First-principles data

Compound  Symmetry  Method  Remark  top zone-centre optical mode [cm-1]
Cu3 Lu1 S3  R-3  r2SCAN  without LO-TO splitting  332